compound & space group & system & functional & remark & result \\
\hline
*C$_2$H$_4$ → *CH$_2$CH + *H over Ru(10$\bar{1}$1) & - & - & r²SCAN+rVV10//rev-vdW-DF2 & not checked against measurements & reaction energy with each species adsorbed separately -0.34 eV \\
the gas-phase dissociative electron attachment e⁻ + OsOF → OsF + O⁻ & - & - & ωB97M-V//ωB97X-D3(BJ) & not checked against measurements; includes a large, rough spin-orbit shift & thermochemical onset at 0 K 4.42 eV \\
otherwise clean Si(001)-2×1 & - & reaction F* + H* → HF(g) (recombinative desorption) at the two atoms of one dimer (Si-F and Ge-H), 2.36 nm² cell & r²SCAN+rVV10 & its k-points omit Γ, so the gap may be too wide & lowest unoccupied orbital energy of the slab on the vacuum scale after the step, once any gaseous product has left -4.75 eV \\
zinc-blende GaAs & F-43m & Pt on Ga's site, net spin 1 μB at charge 0 and 0 μB at charge -1 & HISS & the spin is unsure; a lower electronic state was found; such barriers missed their lab check, and real ones can be far lower & electron capture barrier from Marcus theory (initial charge state 0) 0.69 eV; activation barrier for capture of a hole at charge -1, Marcus model 0.51 eV \\
In-Ga-Zn oxide (amorphous, 2:1:1 metal atomic ratio) & - & O atom (bonded to 1 In and 2 Ga; to 2 In and 2 Ga without the defect; 2.95 Å from the defect) at interstitial H (charge -1; as a hydroxyl; nearest metals In at 2.5 Å, Zn at 2.6 Å, Ga at 2.6 Å, In at 2.6 Å and In at 3.0 Å) & HSE06 on r²SCAN geometries & such values missed their lab check; a learned potential made the glass; it may ionize in a larger cell; metals trap two of the electrons, and in HSE06 such forms are almost never as stable as charge +1; includes a lasting rearrangement of the glass & C_Q(¹⁷O) 3.17 MHz \\
zirconium-doped wurtzite Al$_{0.75}$Sc$_{0.25}$N (6.25% of the cation sites) with 2.08% compensating cation vacancies & - & stress-free, one quasi-random Al32Sc12Zr3N48 cell & PBEsol & the same calculation in HSE06 missed its lab check & calculated band-gap energy (counting any defect levels) 2.40 eV \\
monoclinic ZrO2 & P21/c & C on O's site next to C on O's site, charge +4, at a 3-fold site of O, C1 symmetry, atom: one of the defect's two C, with 1 C, 4 Zr and 5 O as neighbours & r2SCAN & - & largest wavenumber from the one-atom partial Hessian (rest of the lattice frozen) 1184 1/cm; Einstein wavenumber along the intermediate principal axis (all other atoms fixed) 482 1/cm; Einstein wavenumber along the softest principal axis (all other atoms fixed) 455 1/cm \\
reaction MoH* + H* → Mo* + H$_2$* on Mo(111) & - & - & rev-vdW-DF2 & this method puts whole depositions too far uphill & reaction energy with each species adsorbed separately 0.96 eV \\
diamond cubic elemental silicon & Fd$\bar{3}$m & Fe interstitial next to substitutional Zn, charge -1, spin 3/2, about C3v symmetry, nucleus: Fe with 1 Zn at 2.46 Å and 9 Si at 2.46 to 2.81 Å, part of the defect and with the most spin & DD-PBE0 on HSE06 geometries & transition-metal guests' couplings missed their lab check; the orbital term is left out, and may be large & A$_{iso}$(⁵⁷Fe) -11.9 MHz; anisotropic ⁵⁷Fe hyperfine coupling constant b (A∥ = a + 2b) 3.50 MHz \\
a shorted capacitor of wurtzite AlN (0001) between Zr(0001) electrodes & - & 8 cation planes thick, hcp Zr strained to fit the film, single domain & self-consistent HSE06 on r²SCAN+rVV10 geometries & not checked against measurements; an electrode reconstructed; an interface reacted; a hybrid is unreliable in the metal & out-of-plane electric field in the film (negative when opposite to the polarization) 3.3 MV/cm \\
cubic yttrium(III) oxide & Ia$\bar{3}$ & B at the O position, in the growth that favours it most, with chemical potentials relative to the elements of -0.95 eV for B and -6.46 eV for O & r²SCAN with HSE06 band edges & not checked against measurements & defect formation energy ΔH$_D$,q (q = -3, E$_F$ = E$_V$) 18.75 eV; E$_{form}$ (E$_F$ at midgap) 0.47 eV \\
adsorbed Si$_2$H$_6$ on bare Ti(0001) & - & coverage 0.84 per nm², reacted: split into Si2H2 (on Ti) and 4 × H (on Ti), 4 Si-H bonds opened & r²SCAN+rVV10 & the slab's magnetism is unchecked; the slab's magnetism is probably much exaggerated & minimum Si-Ti distance between adsorbate Si and surface Ti 2.45 Å; minimum H-Ti distance between adsorbate H and surface Ti 1.94 Å \\
junction of (111)-oriented fcc aluminum with (110)-oriented C11b-phase MoSi$_2$ & - & listed from the bottom up, matched at 7:3 surface cells, strained by up to 2.5%, each crystal's close-packed rows turned from the last one's by 19° & r2SCAN & this method missed its lab check; an idealized interface & W$_{ad}$ (MoSi$_2$ on Al) 2.29 J m-2 \\
Pca2₁ HfO$_2$ with 6.25% Gd on cation sites, compensated by vacancies on 1.56% of O sites & - & (111) film at 0% biaxial strain, one quasi-random Hf30Gd2O63 cell, single domain, axis 1 the long one and 3 along the polarization as counted from fluorite & r2SCAN & not checked against measurements & e$_{33}$ -1.23 C m⁻²; e$_{31}$ -1.65 C m⁻²; e$_{32}$ -1.42 C m⁻²; e$_{15}$ -0.27 C m⁻²; e$_{24}$ 0.60 C m⁻² \\
α-cristobalite SiO$_2$(101) with a single-silanol density of 4.9 nm⁻² & - & band of the symmetric N-H stretch of NH2 bonded to Mo (one mode per cell) at the reacting site after the step O-MoCl4* + NH3 → O-MoCl3(NH2)* + HCl (earlier: MoCl5 binds at O-H and loses Cl as HCl), 1.6 nm² cell & rev-vdW-DF2 & such values missed their lab check in r2SCAN+rVV10; the product may have lower forms & harmonic wavenumber 3325 1/cm \\
gas-phase protolytic ligand exchange between ScCl$_3$ and HN(CH$_3$)$_2$ forming Sc(N(CH$_3$)$_2$)Cl$_2$ and HCl & - & - & collision-limit rate theory on r²SCAN-D4//ωB97X-D3(BJ) & the same calculation in ωB97M-V missed its lab check on rates; no saddle was found, and the real rate may be far lower; the pair may be trapped as a complex & upper-bound log₁₀[k$_∞$(100 °C)/(cm³ molec⁻¹ s⁻¹)] -21.2; upper-bound log₁₀[k$_∞$(200 °C)/(cm³ molec⁻¹ s⁻¹)] -18.9; upper-bound log₁₀[k$_∞$(300 °C)/(cm³ molec⁻¹ s⁻¹)] -17.3; upper-bound log₁₀[k$_∞$(400 °C)/(cm³ molec⁻¹ s⁻¹)] -16.2 \\
surface reaction CH$_2$C_ads → CHC_ads + H_ads on CoAl(110), Al/Co termination & - & - & rev-vdW-DF2 & - & TS C···H distance (bond cleavage) 1.48 Å; imaginary frequency of the transition state (magnitude, rigid slab) 783 1/cm; q$_{Bader}$(ads) at the TS -0.98 e; change in forward activation energy on including zero-point energy -0.16 eV \\
a-InGaZnO$_4$ obtained at a quenching rate of 3 K ps⁻¹ & - & Zn atom (neighbours O at 1.95, 1.98, 2.04 and 2.08 Å; nearest metal Ga at 3.18 Å), defect-free, quenched sample 8 & r2SCAN & not checked against measurements; a learned potential made the glass & Zn 1s XPS binding energy shift (initial-state approximation) referenced to the mean of all Zn sites in the defect-free film 0.10 eV \\
gaseous WCl5(NHMe2)⁺ & - & singlet, cation of: pentachloro(dimethylamine)tungsten & ωB97X-D3(BJ) & - & ∠(Cl–W–N)_max 175 deg \\
gaseous Nb(O)H & - & name: hydridooxoniobium & ωB97M-V//ωB97X-D3(BJ) & a ground state's spin is unsure & contribution of niobium 4d atomic orbitals to the molecular orbital holding the excess electron in the relaxed anion 38 %; contribution of niobium 5s atomic orbitals to the molecular orbital holding the excess electron in the relaxed anion 27 %; contribution of hydrogen 1s atomic orbitals to the molecular orbital holding the excess electron in the relaxed anion 7 %; contribution of oxygen 2p atomic orbitals to the molecular orbital holding the excess electron in the relaxed anion 5 %; fraction of the relaxed anion's excess-electron orbital outside the occupied free-atom shells 23 %; root-mean-square orbital radius r$_{rms}$ of the excess electron (relaxed anion) 2.0 Å \\
amorphous In-Zn oxide (In:Zn = 1:1) & - & O atom (bonded to 3 In and 1 Zn at 2.06 to 2.27 Å), defect-free, quenched sample 3 & r²SCAN with semicore states & such values missed their lab check; a learned potential made the glass & C_Q(¹⁷O) -1.91 MHz \\
solid Bi(Me)3 & - & molecular crystal, space group P-1, 2 formula units per primitive cell & rev-vdW-DF2 & - & calculated density 2.973 g/cm³; lowest non-acoustic phonon frequency at the Gamma point 24 1/cm \\
gas-phase dissociative ionization e⁻ + InMe2(NMe3) → InMe(NMe3)⁺ + CH3 + 2 e⁻ & - & - & r²SCAN-D4//ωB97X-D3(BJ) & not checked against measurements & thermochemical onset at 0 K 7.49 eV \\
Ga in place of one Mo atom 2.3 Å below the Mo/Si-terminated tetragonal MoSi2(110) surface & - & - & rev-vdW-DF2 & this method missed its lab check on pure metals & ΔE for host + GaH$_3$(g) → host with Ga in place of one Mo + 3/2 H$_2$(g) + Mo(s) 1.94 eV; energy of the impurity at this site relative to the same kind of site 4.6 Å deep (negative means more stable here) -0.61 eV \\
gaseous RuO2Cl2 & - & name: dichlorodioxoruthenium & ωB97M-V//ωB97X-D3(BJ) & - & cation relaxation energy (E$_{relaxed}$ − E$_{neutral}$ geometry) -0.23 eV; E(anion//anion) − E(anion//neutral) -0.41 eV \\
SiF$_3$I* → SiF$_3$* + I* on the Si-terminated TaSi$_2$(10$\bar{1}$2) surface & - & - & harmonic transition-state theory on optB88-vdW//rev-vdW-DF2 & the same calculation in rev-vdW-DF2 missed its lab check on barriers; the surface itself rearranges & log10 of the reverse reaction rate per site in s⁻¹ at unit coverages and 300 °C -0.8 \\
complex of InH(CH$_3$)$_2$ with BH$_2$CH$_3$ formed when In(CH$_3$)$_3$ and BH$_3$ exchange ligands in the gas phase & - & singlet & ωB97X-D3(BJ) & - & entropy change from the isolated reactants at 298 K and 1 bar -151.3 J/(mol K); r_In–B (extra reactant–reactant bond) 2.42 Å; MBO of the extra In–B bond between the two reactants 0.29; r_In–H (extra reactant–reactant bond) 1.97 Å; MBO of the extra In–H bond between the two reactants 0.32; Hirshfeld group charge Q of the atoms originating from the first reactant 0.25 e \\
wurtzite GaN & P63mc & Na on Ga's site, charge +1, spin 3/2, about C3v symmetry, nucleus: Ga with 4 N at 1.94 to 2.01 Å, 4.95 Å from the atom with the most spin & PBEsol on HSE06 geometries & - & ⁶⁹Ga quadrupolar coupling constant C$_Q$ 11.4 MHz; spin density integrated over the atom's Voronoi cell -0.001 electrons \\
P-4m2 Si$_3$Ge doped with 1.5×10²¹ cm⁻³ Al (12.5% of the Ge sites) & - & ordered alloy, periodic array of neutral dopants, at the undoped r2SCAN lattice, no spin-orbit coupling & r2SCAN & the same calculation in HSE06 missed its lab check & free-hole optical mass m$_{opt}$ 0.383 m_0; unscreened Drude plasma energy 2.33 eV \\
wurtzite AlN & P63mc & Mn on Al's site, neutral, 4 unpaired electrons & PBEsol & sensitive to a small gap between the defect's levels & smallest eigenvalue of the on-site force-constant matrix of Mn 13.1 eV/Å²; Mn self-force constant in the principal direction of intermediate stiffness 13.1 eV/Å²; on-site spring constant k$_{max}$ of manganese in the direction of greatest stiffness 19.2 eV/Å² \\
gas-phase reaction GeCl3(O2CH) → GeCl3 + O2CH & - & - & r²SCAN-D4//PBE0-D3(BJ) & not checked against measurements & DH_298 (bond dissociation enthalpy) 320.9 kJ/mol \\
amorphous HfO2 with 6.7 OH per nm² & - & reaction Hf(NEtMe)4 → HfC12H32N4(H)* (in which the surface's O-H bond parts, with what it took from the surface in brackets; Hf(NEtMe)4 = tetrakis(ethylmethylamido)hafnium) at a full inhibitor layer of (dimethylamino)trimethylsilane (bound by SiMe3(NMe2) + H* → SiC3H9* + C2H7N; 2.5 per nm²), 1.19 nm² cell & r²SCAN+rVV10 & not checked against measurements; an unconfirmed saddle; one patch of a glass that a learned potential made & E$_{TS}$ relative to the separated reactants -0.31 eV; E$_{TS}$ − E$_{IS}$, with the adsorbed state as initial state (IS) 0.66 eV; ΔE$_{TS}$, inhibited minus uninhibited surface, each at its best site 1.31 eV \\